Computed values

Q: What does HSE06 give for Sc4CSeS2 in Cmmm?
A: The DOS within ~0.4 eV of EF is 0.249 states/eV per atom, the polycrystalline shear modulus in the Voigt-Reuss-Hill approximation is 81.00 GPa, the VRH-averaged elastic modulus E is 195.8 GPa, the Γ-point frequency of the computational cell's topmost phonon branch is 482.5 cm^-1, the formation energy referenced to the Cmmm phases of Sc4CSe3 and Sc4CS3 is -32.51 meV atom⁻¹ and the VRH Poisson's ratio is 0.208.

Task: estimate the r2SCAN+SOC result for TaRu2Pt in P4/mmm.
Answer: DOS within ~0.4 eV of EF 0.720 states/eV per atom

Task: estimate the PBEsol result for the (110) surface of BeO in F-43m (5.4 Å film).
Answer: valence band maximum below the vacuum level 7.2 eV

Task: estimate the r2SCAN result for Y2MnS4 in Cmc21 (remark: not the ground state).
Answer: maximum local spin moment 4.472 μB

Task: estimate the PBEsol result for Pb4CdTe5 in C2/m (remark: doubtful: it relaxed to a cell whose proportions differ from the given one's by over 8%).
Answer: heat of formation -0.3 eV per atom

Task: estimate the optB88-vdW result for Hf2CN4(11-20) in P-3m1 (5.3 Å slab).
Answer: CBM depth below vacuum 3.5 eV

Q: What does BLYP give for ScFeIrRh(110) in F-43m (4.4 Å slab)?
A: The magnetization M is 0.9 μB per atom.

Q: What does PBEsol give for substitutional lead on the gallium site (PbGa) in Rh3NiGa2 in P4/mmm (1/8 substitution)?
A: The cell length a is 3.036 angstrom, the length of lattice vector c is 8.713 angstrom, the average nearest-neighbor distance at the 14-coordinate dopant site is 2.835 angstrom and the relative change in volume per atom is 3.000 %.

Q: What does PBEsol give for ScGaAl2N4 in Pm?
A: The atomic volume is 12 Å^3/atom.

Q: What does vdW-DF-cx give for a neutral niobium self-interstitial (Nb_i) in NbW3S3Se5 in Pm (calculated in a cell of 24 atoms) (remark: doubtful: the cells may differ in a second way, such as a distortion that only some of them made, so their differences needn't come from the stated change)?
A: The DOS within ~0.4 eV of EF is 0.307 states/eV per atom.

Task: estimate the PBEsol+DMFT result for CoInSn in P4/mbm.
Answer: calculated band gap 0.0 eV

Q: What does MS-PBEl give for substitutional platinum on the iridium site (PtIr) (14-fold site) in RuIr2NiAl4 in P4mm (1/8 substitution)?
A: The DOS within ~0.4 eV of EF is 0.275 states/eV per atom.

Task: estimate the r2SCAN result for a sheet of MoVSe2Te2 in Pm (2 layers).
Answer: magnetization M 0.1 μB per atom

Task: estimate the rMS-RPBEl result for substitutional platinum on the molybdenum site (PtMo) (12-fold site) in Mo3B2 in P4/mbm (1/18 substitution) (remark: doubtful: it includes the strain energy of another functional's geometry).
Answer: ΔE_sub -0.1 eV

Task: estimate the r2SCAN result for a neutral palladium vacancy defect (VPd) (site 1 of 2) in Ti2WPd3Ge3 in Amm2 (calculated in a cell of 36 atoms).
Answer: average outward displacement of the defect's nearest neighbors -0.095 angstrom and greatest distance moved by any host atom 0.375 angstrom

Task: estimate the PBEsol result for neutral hydrogen at an interstitial site (H_i) in Ga4BAs3Sb2 in R3m (relative to the pure elements, supercell of 40 atoms) (remark: doubtful).
Answer: E_form 0.5 eV

Task: estimate the r2SCAN result for Fe substituting for Al in Pt3Al in P4/mbm (1 in 8).
Answer: DOS within ~0.4 eV of EF 0.532 states/eV per atom, DOS spin polarization near EF -1.95 %, total magnetization of the cell 4.982 μB and maximum local spin moment 3.648 μB

Q: What does r2SCAN+rVV10 give for Sr2Bi3(001) in Pnna (6.6 Å slab) (remark: doubtful: it includes the strain energy of another functional's geometry)?
A: The surface energy γ is 0.8 J m-2.

Q: What does MEAM (force field) give for CoNi2 in C2/c?
A: The bulk modulus is 199 GPa.

Task: estimate the r2SCAN result for substitutional germanium on the boron site (GeB) in Ca3BSbO3 in P6_3/mmc (1/6 substitution).
Answer: ΔE_sub 4.2 eV

Task: estimate the PBEsol result for Mg2GaPN4 in Pmn2_1.
Answer: mean high-frequency relative permittivity 4.726 and n∞ (orientational average) 2.174

Q: What does r2SCAN give for substitutional molybdenum on the titanium site (MoTi) (site 2 of 2) in Ti2Ir2Co2ZnGa in P-4m2 (1/8 substitution)?
A: The DOS within ~0.4 eV of EF is 0.367 states/eV per atom, the DOS spin polarization near EF is 59.53 %, the total magnetization of the cell is 6.413 μB and the maximum local spin moment is 1.302 μB.

Task: estimate the r2SCAN result for Ti3Zn2Ga in P4/mmm.
Answer: cell length a 2.814 angstrom, length of lattice vector c 11.56 angstrom, mass per unit volume 6.242 g cm⁻³, average nearest-neighbor distance 2.766 angstrom and minimum interatomic distance 2.762 angstrom

Q: What does PBEsol give for neutral antimony on the phosphorus site (SbP) in GaB4P4Sb in I-4 (relative to the pure elements, supercell of 30 atoms)?
A: The E_form is 2.0 eV.

Q: What does r2SCAN give for a neutral gallium vacancy defect (VGa) (site 3 of 6) in InGa6Sb7 in P1 (calculated in a cell of 28 atoms)?
A: The average outward displacement of the defect's nearest neighbors is -0.262 angstrom and the greatest distance moved by any host atom is 0.287 angstrom.

Q: What does HISS give for MgZnScAs2 in P3m1 (remark: doubtful: it includes the strain energy of another functional's geometry)?
A: The formation energy referenced to the P-3m1 phases of Mg2ScAs2 and Zn2ScAs2 is -3.898 meV atom⁻¹.

Q: What does rev-vdW-DF2 give for W3AgRh8 in P1 (pair in the close arrangement) (remark: doubtful: it includes the strain energy of another functional's geometry)?
A: The pair interaction energy (negative = attractive) is -0.132 eV.

Task: estimate the HSE06 result for substitutional nitrogen on the oxygen site (NO) (next to 3 Ge) in TiGeO4 in Pmmm (doped with 6.25% nitrogen).
Answer: calculated largest eigenvalue gap in the neighborhood of the Fermi level 3.016 eV, calculated energy gap between occupied and unoccupied states 3.016 eV, total magnetization of the cell 1 μB and maximum local spin moment 0.750 μB

Task: estimate the HSE06 result for Fe5Pt3PdNi(110) in P4mm (3.8 Å slab) (remark: doubtful).
Answer: DOS within ~0.2 eV of EF 0.328 states/eV per atom

Q: What does PBEsol+D3(BJ) give for CaZnO2(10-10) in P3_121 (6.3 Å slab)?
A: The CBM depth below vacuum is 2.1 eV.

Q: What does DD-PBE0 give for orpiment (As2S3) in P2_1/c?
A: The calculated largest eigenvalue gap in the neighborhood of the Fermi level is 2.709 eV and the calculated energy gap between occupied and unoccupied states is 2.709 eV.
When it is measured, the band gap is 2.5 eV (monoclinic).

Q: What does r2SCAN give for Cd5ZnS4Se2 in P3m1?
A: The calculated largest eigenvalue gap in the neighborhood of the Fermi level is 1.142 eV and the calculated energy gap between occupied and unoccupied states is 1.142 eV.